At the transition-state theory on RPBE//r2SCAN+rVV10 level, the etch step (*NH)2(*O)SiF + HF(g) + H2O(g) → (*NH)(*O)SiF2···*NH2 + H2O(g) (HF adding across the Si-N back bond, with H2O as the proton's relay; NH in place of two of the site's O neighbours) on α-cristobalite SiO2(101) with 4.9 single silanols per nm² (1.63 nm² cell) (remark: r2SCAN+rVV10 missed its lab check on barriers) shows a log10 of the rate constant of crossing the barrier in s⁻¹ (from the adsorbed state, 25 °C) of -4.8, a log10 of the rate constant of crossing the barrier in s⁻¹ (from the adsorbed state, 250 °C) of 2.2 and a log10 of the rate constant of crossing the barrier in s⁻¹ (from the adsorbed state, 600 °C) of 5.9.
According to transition-state theory on rev-vdW-DF2//r2SCAN+rVV10, the etch step I(g) → I (on its neighbour Si), with the surface's Si-Si parted (the first reaction of I• near the Si-Si chain bond of (*Si)(*SiH)2SiI) on Si(110) whose top-layer Si atoms each carry one H (surface unit cell of 1.25 nm²) (remark: r2SCAN+rVV10 missed its lab check on barriers; a barrierless path may exist; another bond may react more easily; semilocal DFT tends to lower or remove radicals' barriers) has a log10 of the rate constant of crossing the barrier in s⁻¹ (from the adsorbed state, 25 °C) of 8.9, a log10 of the rate constant of crossing the barrier in s⁻¹ (from the adsorbed state, 250 °C) of 10.6 and a log10 of the rate constant of crossing the barrier in s⁻¹ (from the adsorbed state, 600 °C) of 11.5.
At the transition-state theory on RPBE//r2SCAN+rVV10 level, the reaction PH3(g) → PH2* + H* (dissociative adsorption; PH2 goes to the Si atom and H to the Ge atom) at the two atoms of one dimer (bare Si and bare Ge) on Si(001)-(2×1) with all other surface sites capped by H (surface cell area 2.36 nm²) (remark: r2SCAN+rVV10 missed its lab check on barriers) shows a log10 of the rate constant of crossing the barrier in s⁻¹ (from the adsorbed state, 800 °C) of 9.4 and a log10 of the rate constant of crossing the barrier in s⁻¹ (from the adsorbed state, 1000 °C) of 9.9.
According to transition-state theory on HSE06-D3(BJ)//r2SCAN+rVV10, the reaction N-AlMe(OiPr)* + NH3 → N-Al(NH2)(OiPr)* + CH4 (co-reactant's ligand exchange; following N-H* + AlMe2(OiPr) → N-AlMe(OiPr)* + CH4; the grafted Al is bonded to one N and two NH2 of the surface) on beta-Si3N4 (0001) surface, 6.0 NH2/nm² + 6.0 NH/nm² (surface cell area 1.50 nm²) (remark: r2SCAN+rVV10 missed its lab check on barriers; a lower path may exist) has a log10 of the rate constant of crossing the barrier in s⁻¹ (from the adsorbed state, 300 °C) of 3.5 and a log10 of the rate constant of crossing the barrier in s⁻¹ (from the adsorbed state, 400 °C) of 4.9.
At the transition-state theory on rev-vdW-DF2//r2SCAN+rVV10 level, the reaction O-H* + Ti(OiPr)4 → O-Ti(OiPr)3* + iPrOH (first ligand exchange) on hydroxylated (001) surface of monoclinic ZrO2, bearing 7.5 bridging OH groups per square nanometre (surface cell area 1.07 nm²) (remark: r2SCAN+rVV10 missed its lab check on barriers; crowded by its periodic images; the products lie above the transition state) shows a log10 of the rate constant of crossing the barrier in s⁻¹ (from the adsorbed state, 100 °C) of 11.5, a log10 of the rate constant of crossing the barrier in s⁻¹ (from the adsorbed state, 200 °C) of 11.7, a log10 of the rate constant of crossing the barrier in s⁻¹ (from the adsorbed state, 300 °C) of 11.8 and a log10 of the rate constant of crossing the barrier in s⁻¹ (from the adsorbed state, 400 °C) of 11.9.
According to transition-state theory on r2SCAN+rVV10, the reaction SiH2Cl* → SiH2* + Cl* (decomposition of an adsorbed fragment; the group's Cl moves to a surface Ge atom that is three or more bonds from its site, and its Si atom bonds to a surface Ge atom that is two bonds from its site) at the two atoms of one dimer (Ge-SiH2Cl and Sn-Cl) on Ge(001)-(2×1) with no spectator adsorbates around the reaction site (surface cell area 2.56 nm²) (remark: this method missed its lab check on barriers; a higher saddle may lie on the way; a lower path may exist; a state with two lone dangling bonds may have a lower, spin-polarized form; other bonds change too) has a log10 of the rate constant of crossing the barrier in s⁻¹ (300 °C) of 1.7, a log10 of the rate constant of crossing the barrier in s⁻¹ (400 °C) of 3.2 and a log10 of the rate constant of crossing the barrier in s⁻¹ (500 °C) of 4.4.
At the transition-state theory on rev-vdW-DF2//r2SCAN+rVV10 level, the reaction Ga(CH3)2* → GaCH3* + CH3* (decomposition of an adsorbed fragment; the group's CH3 moves to a surface Ga atom that is bonded to its site, and its Ga atom bonds to a surface As atom that is two bonds from its site) at two bonded surface atoms (Ga-CH3 and As-Ga(CH3)2) on GaAs (110) surface, otherwise clean (surface cell area 1.35 nm²) (remark: r2SCAN+rVV10 missed its lab check on barriers; a lower path may exist) shows a log10 of the rate constant of crossing the barrier in s⁻¹ (400 °C) of 7.4, a log10 of the rate constant of crossing the barrier in s⁻¹ (550 °C) of 8.4 and a log10 of the rate constant of crossing the barrier in s⁻¹ (700 °C) of 9.0.
According to transition-state theory on HSE06-D3(BJ)//r2SCAN+rVV10, the reaction O-H* + O-Hf(NEtMe)3* → (O)2Hf(NEtMe)2* + HNEtMe (later ligand exchange; following O-H* + Hf(NEtMe)4 → O-Hf(NEtMe)3* + HNEtMe; the grafted Hf is bonded to one O and one OH of the surface) on hydroxylated hexagonal La2O3(0001) surface with 10.0 OH/nm² (surface cell area 1.20 nm²) (remark: r2SCAN+rVV10 missed its lab check on barriers) has a log10 of the rate constant of crossing the barrier in s⁻¹ (100 °C) of 10.6, a log10 of the rate constant of crossing the barrier in s⁻¹ (200 °C) of 11.1, a log10 of the rate constant of crossing the barrier in s⁻¹ (300 °C) of 11.4 and a log10 of the rate constant of crossing the barrier in s⁻¹ (400 °C) of 11.6.
According to transition-state theory on HSE06-D3(BJ)//r2SCAN+rVV10, the reaction MoO2Cl2 → MoO2Cl* + Cl* (dissociative adsorption) on bare InP film surface, (110) orientation (surface cell area 1.47 nm²) (remark: r2SCAN+rVV10 missed its lab check on barriers) has a log10 of the rate constant of crossing the barrier in s⁻¹ (from the adsorbed state, 100 °C) of 11.7, a log10 of the rate constant of crossing the barrier in s⁻¹ (from the adsorbed state, 200 °C) of 11.8, a log10 of the rate constant of crossing the barrier in s⁻¹ (from the adsorbed state, 300 °C) of 11.9 and a log10 of the rate constant of crossing the barrier in s⁻¹ (from the adsorbed state, 400 °C) of 12.0.
At the transition-state theory on rev-vdW-DF2//r2SCAN+rVV10 level, the reaction O-H* + WF6 → O-WF5* + HF (first ligand exchange) on OH/H-terminated Ge(100)-(2×1), one of each per dimer, with all OH groups on the same side of the dimer row (surface cell area 1.28 nm²) (remark: r2SCAN+rVV10 missed its lab check on barriers) shows a log10 of the rate constant of crossing the barrier in s⁻¹ (from the adsorbed state, 300 °C) of 7.5 and a log10 of the rate constant of crossing the barrier in s⁻¹ (from the adsorbed state, 400 °C) of 8.4.
At the transition-state theory on rev-vdW-DF2//r2SCAN+rVV10 level, the etch step *AgCl + *Cl → AgCl2(g) (the Ag is an adatom, and takes Cl from the terrace) on Ag(111) with 0.9 Cl/nm² on the terrace (surface unit cell of 1.15 nm²) (remark: not checked against measurements; the products lie above the transition state; the saddle may be that of another motion) shows a log10 of the rate constant of crossing the barrier in s⁻¹ (25 °C) of 11.4, a log10 of the rate constant of crossing the barrier in s⁻¹ (250 °C) of 11.8 and a log10 of the rate constant of crossing the barrier in s⁻¹ (600 °C) of 12.1.
According to transition-state theory on ωB97M-V//r2SCAN+rVV10, the reaction O-H* + SiH2(NEt2)2 → O-SiH2(NEt2)* + HNEt2 (first ligand exchange) on hydroxylated α-Al2O3(0001) surface (15.3 bridging OH nm⁻²) (surface cell area 1.37 nm²) (remark: r2SCAN+rVV10 missed its lab check on barriers) has a log10 of the rate constant of crossing the barrier in s⁻¹ (from the adsorbed state, 100 °C) of 3.1, a log10 of the rate constant of crossing the barrier in s⁻¹ (from the adsorbed state, 200 °C) of 4.9, a log10 of the rate constant of crossing the barrier in s⁻¹ (from the adsorbed state, 300 °C) of 6.2 and a log10 of the rate constant of crossing the barrier in s⁻¹ (from the adsorbed state, 400 °C) of 7.0.
According to transition-state theory on rev-vdW-DF2//r2SCAN+rVV10, the reaction P (second layer) + Si (top layer) → P (top layer) + Si (second layer) (direct exchange between the top two layers; the two bonded atoms swap places directly, with no adatom or vacancy to help) on clean silicon (001) surface with a 2×1 reconstruction (surface cell area 2.36 nm²) (remark: not checked against measurements; a bare dimer is flat rather than buckled in some state; its electronic state is in doubt) has a log10 of the rate constant of crossing the barrier in s⁻¹ (400 °C) of 3.5, a log10 of the rate constant of crossing the barrier in s⁻¹ (600 °C) of 5.8, a log10 of the rate constant of crossing the barrier in s⁻¹ (800 °C) of 7.2 and a log10 of the rate constant of crossing the barrier in s⁻¹ (1000 °C) of 8.2.
At the transition-state theory on rev-vdW-DF2//r2SCAN+rVV10 level, the etch step *CoBr + *Br → CoBr2(g) (the Co is an adatom, and takes Br from the terrace) on Co(0001) with 1.2 Br/nm² on the terrace (surface unit cell of 0.84 nm²) (remark: not checked against measurements; a higher saddle may lie on the way; the products lie above the transition state; the saddle may be that of another motion) shows a log10 of the rate constant of crossing the barrier in s⁻¹ (25 °C) of 11.5 and a log10 of the rate constant of crossing the barrier in s⁻¹ (250 °C) of 12.1.
According to transition-state theory on r2SCAN+rVV10, the reaction As (adatom) + Si (top layer) → As (top layer) + Si (adatom) (an adatom's exchange into the top layer) on clean Si(001)-2×1, strained by −1.5% in its plane (2.29 nm² cell) (remark: not checked against measurements) has a log10 of the rate constant of crossing the barrier in s⁻¹ (400 °C) of 4.8, a log10 of the rate constant of crossing the barrier in s⁻¹ (600 °C) of 6.7, a log10 of the rate constant of crossing the barrier in s⁻¹ (800 °C) of 7.9 and a log10 of the rate constant of crossing the barrier in s⁻¹ (1000 °C) of 8.7.
According to transition-state theory on r2SCAN+rVV10, the reaction W(CO)5* → W(CO)4* + CO* (further dissociation; following W(CO)6 → W(CO)5* + CO*; the grafted W is bonded to four Mo of the surface) on clean (110) surface of Mo (surface cell area 1.12 nm²) (remark: not checked against measurements; the products lie above the transition state) has a log10 of the rate constant of crossing the barrier in s⁻¹ (from an intermediate, 100 °C) of 6.4, a log10 of the rate constant of crossing the barrier in s⁻¹ (from an intermediate, 200 °C) of 7.9, a log10 of the rate constant of crossing the barrier in s⁻¹ (from an intermediate, 300 °C) of 8.8 and a log10 of the rate constant of crossing the barrier in s⁻¹ (from an intermediate, 400 °C) of 9.5.
At the transition-state theory on r2SCAN+rVV10 level, the reaction Cl* + H* → HCl(g) (recombinative desorption) at an atom of a step's edge and a top atom bonded to it (Si-Cl and C-H) on otherwise hydrogen-terminated 4H-SiC(000-1) surface with steps one bilayer high (surface cell area 2.62 nm²) (remark: this method missed its lab check on barriers; the products lie above the transition state; the saddle may be that of another motion) shows a log10 of the rate constant of crossing the barrier in s⁻¹ (1100 °C) of 2.0, a log10 of the rate constant of crossing the barrier in s⁻¹ (1350 °C) of 4.0 and a log10 of the rate constant of crossing the barrier in s⁻¹ (1600 °C) of 5.6.
At the transition-state theory on rev-vdW-DF2//r2SCAN+rVV10 level, the reaction AsH3(g) → AsH2* + H* (dissociative adsorption) at the two atoms of one dimer (bare Si and bare Si) on clean Si(001)-(2×1) surface with one Ga substituted just below the reaction site (surface cell area 2.36 nm²) (remark: r2SCAN+rVV10 missed its lab check on barriers; the adsorbed state is at another site) shows a log10 of the rate constant of crossing the barrier in s⁻¹ (from the adsorbed state, 400 °C) of 8.6, a log10 of the rate constant of crossing the barrier in s⁻¹ (from the adsorbed state, 600 °C) of 9.5, a log10 of the rate constant of crossing the barrier in s⁻¹ (from the adsorbed state, 800 °C) of 10.1 and a log10 of the rate constant of crossing the barrier in s⁻¹ (from the adsorbed state, 1000 °C) of 10.5.
At the transition-state theory on RPBE//r2SCAN+rVV10 level, the reaction N-H* + N-AlCl2* → (N)2AlCl* + HCl (later ligand exchange; following N-H* + AlCl3 → N-AlCl2* + HCl; the grafted Al is bonded to one N and two NH2 of the surface) on AlN(10-10) with full NH2 coverage of the surface Al sites and full H coverage of the surface N sites (one per site) (surface cell area 0.93 nm²) (remark: r2SCAN+rVV10 missed its lab check on barriers; may be largely strain; other bonds change too; the products lie above the transition state; the saddle may be that of another motion) shows a log10 of the rate constant of crossing the barrier in s⁻¹ (100 °C) of -9.6, a log10 of the rate constant of crossing the barrier in s⁻¹ (200 °C) of -4.7, a log10 of the rate constant of crossing the barrier in s⁻¹ (300 °C) of -1.5 and a log10 of the rate constant of crossing the barrier in s⁻¹ (400 °C) of 0.7.
At the transition-state theory on r2SCAN+rVV10 level, the reaction C5H5* + H* → CpH (ligand's removal by adsorbed hydrogen; following CpH → C5H5* + H*) on bare Ir(111) (1.02 nm² cell) (remark: not checked against measurements; the products lie above the transition state) shows a log10 of the rate constant of crossing the barrier in s⁻¹ (100 °C) of 1.1, a log10 of the rate constant of crossing the barrier in s⁻¹ (200 °C) of 3.6, a log10 of the rate constant of crossing the barrier in s⁻¹ (300 °C) of 5.3 and a log10 of the rate constant of crossing the barrier in s⁻¹ (400 °C) of 6.4.
At the transition-state theory on rev-vdW-DF2//r2SCAN+rVV10 level, the reaction Sn (second layer) + Si (top layer) → Sn (top layer) + Si (second layer) (direct exchange between the top two layers; the two bonded atoms swap places directly, with no adatom or vacancy to help) on clean Si(001)-2×1, strained by +1.5% in its plane (2.44 nm² cell) (remark: not checked against measurements; a bare dimer is flat rather than buckled in some state; on this stretched face a flat dimer may be lower) shows a log10 of the rate constant of crossing the barrier in s⁻¹ (400 °C) of 5.9, a log10 of the rate constant of crossing the barrier in s⁻¹ (600 °C) of 7.6, a log10 of the rate constant of crossing the barrier in s⁻¹ (800 °C) of 8.6 and a log10 of the rate constant of crossing the barrier in s⁻¹ (1000 °C) of 9.4.
At the transition-state theory on rev-vdW-DF2//r2SCAN+rVV10 level, the reaction H* + H* → H2(g) (recombinative desorption) at neighbouring atoms of two dimers in one row (Ge-H and Ge-H) on otherwise clean Ge(001)-2×1 in which the first atom's dimer partner is one C atom (surface cell area 2.56 nm²) (remark: r2SCAN+rVV10 missed its lab check on barriers; a spin crossing wasn't calculated; its electronic state is in doubt) shows a log10 of the rate constant of crossing the barrier in s⁻¹ (300 °C) of 2.1, a log10 of the rate constant of crossing the barrier in s⁻¹ (400 °C) of 3.8 and a log10 of the rate constant of crossing the barrier in s⁻¹ (500 °C) of 5.0.
At the transition-state theory on RPBE//r2SCAN+rVV10 level, the etch step *RuO2 + *O → RuO3(g) (the Ru is an adatom, and takes O from the terrace) on Ru(0001) with 8.9 O/nm² on the terrace (surface unit cell of 1.01 nm²) (remark: not checked against measurements; the products lie above the transition state) shows a log10 of the rate constant of crossing the barrier in s⁻¹ (25 °C) of 5.2, a log10 of the rate constant of crossing the barrier in s⁻¹ (250 °C) of 8.6 and a log10 of the rate constant of crossing the barrier in s⁻¹ (600 °C) of 10.5.
According to transition-state theory on rev-vdW-DF2//r2SCAN+rVV10, the reaction Mo(CO)6 → Mo(CO)5* + CO* (dissociative adsorption) on bare Pt(111) (1.07 nm² cell) (remark: r2SCAN+rVV10 missed its lab check on barriers; its electronic state is in doubt) has a log10 of the rate constant of crossing the barrier in s⁻¹ (from the adsorbed state, 100 °C) of 11.5, a log10 of the rate constant of crossing the barrier in s⁻¹ (from the adsorbed state, 200 °C) of 11.8, a log10 of the rate constant of crossing the barrier in s⁻¹ (from the adsorbed state, 300 °C) of 12.0 and a log10 of the rate constant of crossing the barrier in s⁻¹ (from the adsorbed state, 400 °C) of 12.1.